{"formula": "Mo2SBr2", "sg": "Cmcm", "case": "neutral Mo interstitial, 30-atom cell", "xc": "HSE06@PBE", "calculated widest band gap in the vicinity of the Fermi level [eV]": 1.232, "calculated HOMO-LUMO gap [eV]": 1.232, "experiment": "Mo2SBr2 (Cmcm): band gap = 1.64 eV (single crystal, 298 K, cleaved surface, p-type, scanning tunneling spectroscopy)"}
{"formula": "tetragonal Sc2BC2(110) surface", "sg": "No. 139", "case": "4.7 Å thick layer", "xc": "DFT-PBE", "surface energy per unit area [J m-2]": 1.22}
{"formula": "Sr6AlGaN6", "sg": "P-6", "xc": "DFT-PBE", "electron effective mass m* [m_e]": 0.19}
{"formula": "zinc-blende silicon carbide", "case": "neutral native C interstitial (C_i), 54-atom host supercell, Si-rich regime", "xc": "MACE-MPA-0 (machine-learned potential)", "energy of formation [eV]": 5.41}